Computed values

crystal & case & functional & remark & length of the new As-O bond in the product [Å] \\
\hline
hydroxylated m-HfO$_{2}$($\bar{1}$11) (2.3 terminal OH nm⁻², 2.3 bridging OH nm⁻²) & reaction O-H* + AsCl3 → O-AsCl2* + HCl (first ligand exchange), slab area 1.31 nm² per cell & r²SCAN+rVV10 & the reference surface relaxed to a lower form; the surface rearranged as it relaxed & 1.72 \\